Simulation summary

| Formula | Symmetry | Theory | Average volume per atom [Å3/atom] |
|---|---|---|---|
| Zn3MnS4 | P3m1 | r2SCAN+rVV10 | 20 |
| niobium germanium carbide MAX phase | P6_3/mmc, no. 194 | r²SCAN | 14 |